{"compound": "(111)-stacked superlattice of perovskite-structured SrTiO3 and CaTiO3", "system": "3 and 1 cation planes in turn, stress-free, space group P1", "method": "r2SCAN+rVV10", "remark": "not checked against measurements", "average bond length dav of Sr [Å]": 2.709, "shortest Sr–ligand distance [Å]": 2.554, "effective co-ordination number of strontium": 11.0, "largest Sr displacement magnitude u_max from ideal positions [Å]": 0.08, "average bond length dav of Ca [Å]": 2.589, "shortest Ca–ligand distance [Å]": 2.437}
{"compound": "perovskite modification of SrTiO3", "system": "(110) film clamped to the lattice of SrVO3, space group Imm2", "method": "r2SCAN+rVV10", "remark": "not checked against measurements", "average bond length dav of Sr [Å]": 2.702, "shortest Sr–ligand distance [Å]": 2.564, "effective co-ordination number of strontium": 11.3, "largest Sr displacement magnitude u_max from ideal positions [Å]": 0.02, "average bond length dav of Ti [Å]": 1.938, "shortest Ti–ligand distance [Å]": 1.920}
{"compound": "perovskite SrTiO3 with 5 Ca for Sr in 8 formula units", "system": "one quasi-random cell, stress-free, space group Pm", "method": "r2SCAN+rVV10", "remark": "not checked against measurements", "average bond length dav of Sr [Å]": 2.638, "shortest Sr–ligand distance [Å]": 2.460, "effective co-ordination number of strontium": 9.4, "largest Sr displacement magnitude u_max from ideal positions [Å]": 0.07, "average bond length dav of Ca [Å]": 2.524, "shortest Ca–ligand distance [Å]": 2.368}
{"compound": "perovskite SrHfO3 with 1 Mg and 2 Ta both substituting for Hf per 8 formula units", "system": "lowest arrangement found, stress-free, space group P-1", "method": "r2SCAN+rVV10", "remark": "not checked against measurements", "average bond length dav of Sr [Å]": 2.706, "shortest Sr–ligand distance [Å]": 2.484, "effective co-ordination number of strontium": 8.9, "largest Sr displacement magnitude u_max from ideal positions [Å]": 0.23, "average bond length dav of Mg [Å]": 2.084, "shortest Mg–ligand distance [Å]": 2.032}
{"compound": "defective SrTiO3 in the perovskite structure with 1 O vacancy and 2 Ti-site Er per 4 f.u.", "system": "lowest arrangement found, stress-free, space group Pm", "method": "r2SCAN+rVV10", "remark": "not checked against measurements", "average bond length dav of Sr [Å]": 2.616, "shortest Sr–ligand distance [Å]": 2.417, "effective co-ordination number of strontium": 6.5, "largest Sr displacement magnitude u_max from ideal positions [Å]": 0.24, "average bond length dav of Ti [Å]": 1.904, "shortest Ti–ligand distance [Å]": 1.882}
{"compound": "SrZrO3 (ilmenite type)", "system": "stress-free, space group R-3", "method": "r2SCAN+rVV10", "remark": "not checked against measurements; the ilmenite-type cell's phonons weren't tested", "average bond length dav of Sr [Å]": 2.510, "effective co-ordination number of strontium": 5.8, "average bond length dav of Zr [Å]": 2.108, "effective co-ordination number of zirconium": 5.8}
{"compound": "(111)-stacked superlattice of perovskite-structured SrTiO3 and SrZrO3", "system": "2 and 2 cation planes in turn, stress-free, space group Pc", "method": "r2SCAN+rVV10", "remark": "not checked against measurements", "average bond length dav of Sr [Å]": 2.716, "shortest Sr–ligand distance [Å]": 2.515, "effective co-ordination number of strontium": 9.5, "largest Sr displacement magnitude u_max from ideal positions [Å]": 0.20, "average bond length dav of Ti [Å]": 1.972, "shortest Ti–ligand distance [Å]": 1.937}
{"compound": "(110)-stacked superlattice of perovskite-structured SrTiO3 and SrHfO3", "system": "1 and 1 cation planes in turn, stress-free, space group P21", "method": "r2SCAN+rVV10", "remark": "not checked against measurements", "average bond length dav of Sr [Å]": 2.726, "shortest Sr–ligand distance [Å]": 2.517, "effective co-ordination number of strontium": 9.7, "largest Sr displacement magnitude u_max from ideal positions [Å]": 0.11, "average bond length dav of Hf [Å]": 2.061, "shortest Hf–ligand distance [Å]": 2.039}